We ran DFT-HSE06 on the neutral Va(Ca) defect in Al3Ca3Ge2Zn in #189 (27-atom cell, chemical potentials of the pure elements) (remark: doubtful: it includes the strain energy of another functional's geometry) and found that its formation energy E_f is 2.34 eV. We ran r²SCAN+D3(BJ)-ATM on the neutral Va(Pt) defect in AuCa2Pt in #225 (32-atom cell, chemical potentials of the pure elements) and found that its formation energy E_f is 1.70 eV. When a neutral F vacancy (site 2 of 3) in CrGe2F6 in P-1 (36-atom cell, from the pure elements) is calculated with rVV10, the formation energy E_f is 4.51 eV. When the neutral Li(i) defect in As3Ga4N in #38 (32-atom cell, chemical potentials of the pure elements) is calculated with DFT-PBEsol, the formation energy E_f is -1.17 eV. When the neutral Va(O) defect (next to 4 Sc) in AuO6Sc3 in #2 (30-atom cell, chemical potentials of the pure elements) is calculated with DFT-PBEsol, the formation energy E_f is 2.98 eV. We ran DFT-HSE06 on the neutral Au(Mg) defect in AuMg2Pd9 in #123 (24-atom cell, chemical potentials of the pure elements) (remark: doubtful: it includes the strain energy of another functional's geometry) and found that its formation energy E_f is 1.94 eV. When the neutral Va(In) defect (site 2 of 2) in GaIn3N6Sc2 in #12 (36-atom cell, chemical potentials of the pure elements) is calculated with MACE-MPA-0 (machine-learned potential), the formation energy E_f is 1.33 eV. When the neutral Va(Te) defect in Pt2S2SeTe in #10 (24-atom cell, chemical potentials of the pure elements) is calculated with DFT-HSE06 (remark: doubtful: it includes the strain energy of another functional's geometry), the formation energy E_f is 1.14 eV. We ran DFT-HSE06 on the neutral Va(Ti) defect in Nb4RhTi4 in #139 (27-atom cell, chemical potentials of the pure elements) (remark: doubtful: it includes the strain energy of another functional's geometry) and found that its formation energy E_f is 2.71 eV. We ran DFT-r2SCAN on the neutral Va(Ir) defect in IrPdSnZn in #119 (32-atom cell, chemical potentials of the pure elements) and found that its formation energy E_f is 0.71 eV. We ran rVV10 on a neutral S interstitial in GeBi4S7 in Cm (36-atom cell, from the pure elements) and found that its formation energy E_f is 0.84 eV. We ran DFT-r2SCAN on the neutral Va(Nb) defect in F6NbV in #225 (32-atom cell, chemical potentials of the pure elements) (remark: not the ground state; doubtful: the run may have ended in a false, metastable or unconverged electronic or spin state) and found that its formation energy E_f is 4.57 eV. We ran DFT-HSE06 on the neutral Va(Na) defect (site 2 of 2) in AcI6Na2Rb in #146 (30-atom cell, chemical potentials of the pure elements) (remark: doubtful: it includes the strain energy of another functional's geometry) and found that its formation energy E_f is 4.27 eV. When a neutral Zn-on-Cd antisite (site 3 of 5) in Cd5Zn2S6Se in R3m (42-atom cell, from the pure elements) is calculated with DFT-HSE06 (remark: doubtful: it includes the strain energy of another functional's geometry), the formation energy E_f is -0.36 eV. We ran DFT-PBEsol on the neutral Xe(i) defect in ditungsten nitride in #194 (W-rich limit, 24-atom supercell) and found that its formation energy E_f is 17.12 eV. When the neutral S(Se) defect in Al2CaS2Se2 in #66 (56-atom cell, chemical potentials of the pure elements) is calculated with DFT (LDA) (remark: doubtful: it includes the strain energy of another functional's geometry), the formation energy E_f is -0.46 eV. We ran rev-vdW-DF2 on the neutral N(i) defect in BaFGaSb in #129 (32-atom cell, chemical potentials of the pure elements) (remark: doubtful: it includes the strain energy of another functional's geometry) and found that its formation energy E_f is 0.88 eV. We ran DFT-HSE06 on the neutral Va(Si) defect (site 5 of 5) in CSi5 in #36 (C-rich limit, 60-atom supercell) (remark: doubtful: it includes the strain energy of another functional's geometry) and found that its formation energy E_f is 1.57 eV. We ran DFT-HSE06 on the neutral Ga(Cu) defect in CaCu2Ga3 in #191 (36-atom cell, chemical potentials of the pure elements) (remark: doubtful: it includes the strain energy of another functional's geometry) and found that its formation energy E_f is 0.63 eV. We ran BEEF-vdW on the neutral Va(Nb) defect (site 1 of 6) in C2N5Nb6W in #1 (28-atom cell, chemical potentials of the pure elements) (remark: doubtful: it includes the strain energy of another functional's geometry) and found that its formation energy E_f is 3.61 eV. When a neutral Cu-on-Ag antisite in AgCuAsO4 in I-4 (28-atom cell, from the pure elements) is calculated with DFT-HSE06 (remark: doubtful: it includes the strain energy of another functional's geometry), the formation energy E_f is 0.29 eV. When the neutral Al(Co) defect in Al5CoCu3Ni in #99 (40-atom cell, chemical potentials of the pure elements) is calculated with SevenNet-0 (machine-learned potential) (remark: doubtful: it relaxed to a cell whose proportions differ from the given one's by over 8%), the formation energy E_f is 1.70 eV. We ran DFT-r2SCAN on a neutral As-on-P antisite (site 4 of 5) in In6GaP5As2 in Cm (42-atom cell, from the pure elements) and found that its formation energy E_f is 0.06 eV. When the neutral P(As) defect (site 1 of 3) in ordered GaP0.125As0.875 in #42 (32-atom cell, chemical potentials of the pure elements) is calculated with PET-OMAD-S+D3(BJ) (machine-learned potential), the formation energy E_f is -0.19 eV. We ran DFT-r2SCAN on the neutral B(i) defect in O3RuTi in #148 (40-atom cell, chemical potentials of the pure elements) and found that its formation energy E_f is 2.01 eV. When the neutral Va(Au) defect in Au3RbSi in #146 (35-atom cell, chemical potentials of the pure elements) is calculated with DFT-r2SCAN, the formation energy E_f is 0.29 eV. We ran r²SCAN+rVV10 on a neutral W vacancy (site 3 of 4) in V5W11 in P4/mmm (32-atom cell, W-rich) and found that its formation energy E_f is 4.59 eV. When the neutral Va(O) defect (site 1 of 3) in Cr3KO8 in #2 (36-atom cell, chemical potentials of the pure elements) is calculated with DFT-PBEsol (remark: doubtful: it relaxed to a cell whose proportions differ from the given one's by over 8%), the formation energy E_f is 4.32 eV. When the neutral Va(O) defect in ClCu6InO8 in #225 (32-atom cell, chemical potentials of the pure elements) is calculated with DFT-HSE06 (remark: doubtful: it includes the strain energy of another functional's geometry), the formation energy E_f is 1.39 eV. When the neutral Va(Te) defect in ordered PbSe0.5Te0.5 in #59 (32-atom cell, chemical potentials of the pure elements) is calculated with DFT-PBEsol, the formation energy E_f is 2.08 eV. We ran r²SCAN+rVV10 on the neutral Va(Ni) defect in Al8CaNi4 in #12 (26-atom cell, chemical potentials of the pure elements) and found that its formation energy E_f is 2.32 eV. We ran r²SCAN-L on the neutral Va(Y) defect (next to 1 P, 2 Pt and 3 Se) in PPt3Se4Y8 in #166 (32-atom cell, chemical potentials of the pure elements) (remark: doubtful: it includes the strain energy of another functional's geometry) and found that its formation energy E_f is 2.61 eV.